Simulation summary

gas-phase reaction V(OSiMe3)4 → V(OSiMe3)3 + OSiMe3 | PBE0-D3(BJ) | V-O bond length to the leaving ligand in the reactant: 1.782 Å | Σ(Wiberg-Mayer bond orders) to the leaving ligand: 0.89 | k<sub>rel</sub> (relaxed force constant) of the bond undergoing dissociation: 359 N/m | q<sub>Bader</sub>(LG), reactant (LG = leaving group): -0.57 e | bond snapping energy (electronic, unrelaxed fragments): 453 kJ/mol
the gas-phase reaction VOCl3 → VCl3 + O | PBE0-D3(BJ) | V-O bond length to the leaving ligand in the reactant: 1.538 Å | Σ(Wiberg-Mayer bond orders) to the leaving ligand: 2.14 | k<sub>rel</sub> (relaxed force constant) of the bond undergoing dissociation: 937 N/m | q<sub>Bader</sub>(LG), reactant (LG = leaving group): -0.65 e | bond snapping energy (electronic, unrelaxed fragments): 540 kJ/mol